Simulation summary

| Formula | Symmetry | System | Functional | Result |
|---|---|---|---|---|
| rhombohedral Cs2InBiI6 | R3 | [1-100]–[0001] shear strain: +2.25% | PBEsol | mean distance to the nearest neighbour 3.250 Å; shortest distance from I to its first shell of neighbours 3.068 Å; longest distance from I to its first shell of neighbours 3.222 Å |
| monoclinic Ti2P2O9 | P2_1/c | - | HSE06 | lattice constant a 5.171 Å; lattice constant b 11.14 Å; lattice constant c 14.51 Å; density 2.484 g/cm³; mean distance to the nearest neighbour 1.582 Å; β of the conventional cell 105.3 ° |